Simulation summary

According to r²SCAN, Zr6AgC4 (Cmcm) has a permittivity at 633 nm (ε1) of 3.9 and a permittivity at 633 nm (ε2) of 13.
According to r²SCAN, ZrRuSi (#62) has a permittivity at 633 nm (ε1) of 9.0 and a permittivity at 633 nm (ε2) of 22.
At the r²SCAN level, Hf4Zn3Al (#25) shows a permittivity at 633 nm (ε1) of 0.00 and a permittivity at 633 nm (ε2) of 12.
According to r²SCAN, LaPt2Au4 (#139) has a permittivity at 633 nm (ε1) of -5.1 and a permittivity at 633 nm (ε2) of 15.
At the r²SCAN level, RuAgP (#129) shows a permittivity at 633 nm (ε1) of 21 and a permittivity at 633 nm (ε2) of 22.
At the r²SCAN level, ScHf3S6 (#12) shows a permittivity at 633 nm (ε1) of -0.30 and a permittivity at 633 nm (ε2) of 2.7.
According to r²SCAN, Cr2MnFe (#216) has a permittivity at 633 nm (ε1) of 18 and a permittivity at 633 nm (ε2) of 22.
According to r²SCAN+rVV10, Sn6As2Te3Se (#12) has a permittivity at 633 nm (ε1) of -22 and a permittivity at 633 nm (ε2) of 49.
According to r²SCAN, Sc6Ge2SiTe3 (#12) has a permittivity at 633 nm (ε1) of 4.6 and a permittivity at 633 nm (ε2) of 14.
According to r²SCAN, La2PdPt4Ge3 (P-4m2) has a permittivity at 633 nm (ε1) of -0.92 and a permittivity at 633 nm (ε2) of 16.
According to r²SCAN, Mg3Ru (#59) has a permittivity at 633 nm (ε1) of -2.2 and a permittivity at 633 nm (ε2) of 22.
According to r²SCAN, VMnRu2 (Fm-3m) has a permittivity at 633 nm (ε1) of 14 and a permittivity at 633 nm (ε2) of 40.
According to r²SCAN, Zr3Zn2 (#123) has a permittivity at 633 nm (ε1) of 4.2 and a permittivity at 633 nm (ε2) of 25.
At the r²SCAN level, Ti6RhIr (#65) shows a permittivity at 633 nm (ε1) of -2.8 and a permittivity at 633 nm (ε2) of 27.
According to r²SCAN, MgPd5As2 (#12) has a permittivity at 633 nm (ε1) of -4.1 and a permittivity at 633 nm (ε2) of 18.
According to r²SCAN, Ca2MgPd3Al4 (#115) has a permittivity at 633 nm (ε1) of -15 and a permittivity at 633 nm (ε2) of 7.2.
According to r²SCAN, SrGa2Si2 (#164) has a permittivity at 633 nm (ε1) of 12 and a permittivity at 633 nm (ε2) of 16.
At the r²SCAN+rVV10 level, Cs2NaSnSb2 (Ibam) shows a permittivity at 633 nm (ε1) of 7.3 and a permittivity at 633 nm (ε2) of 6.8.
According to r²SCAN, TaNbGaC (#164) has a permittivity at 633 nm (ε1) of 6.9 and a permittivity at 633 nm (ε2) of 16.
At the r²SCAN level, LaNi5B2 (#71) shows a permittivity at 633 nm (ε1) of -6.4 and a permittivity at 633 nm (ε2) of 25.
According to r²SCAN, CrCo5Ga4 (#123) has a permittivity at 633 nm (ε1) of 5.2 and a permittivity at 633 nm (ε2) of 17.
According to r²SCAN, Y3Au2Sn4 (#12) has a permittivity at 633 nm (ε1) of 5.6 and a permittivity at 633 nm (ε2) of 17.
At the r²SCAN level, RuIr2Ga4 (I4/mmm) shows a permittivity at 633 nm (ε1) of 6.2 and a permittivity at 633 nm (ε2) of 29.
At the r²SCAN level, YCo2Al10 (#63) shows a permittivity at 633 nm (ε1) of -0.24 and a permittivity at 633 nm (ε2) of 35.